Within r²SCAN+U, NaNi2O4 (P21/m) is found to have a bulk elastic modulus of 93 GPa.
Within PBEsol, Al4Cd3MgAc2 (C222) is found to have a bulk elastic modulus of 64 GPa.
Within r²SCAN, Si26BC24N (Pm) is found to have a bulk elastic modulus of 222 GPa.
Within r²SCAN, NbHfC2 (I4_1/amd) is found to have a bulk elastic modulus of 280 GPa.
Within r²SCAN, titanium monoselenide (R-3m) is found to have a bulk elastic modulus of 113 GPa.
V2CrMg3F12 (P-1) was studied in r²SCAN, where its bulk elastic modulus equals 98 GPa.
Within r²SCAN+rVV10, AgNb3 (Pm-3n) is found to have a bulk elastic modulus of 178 GPa.
Hg2Mg (I4/mmm) was studied in PBEsol, where its bulk elastic modulus equals 55 GPa.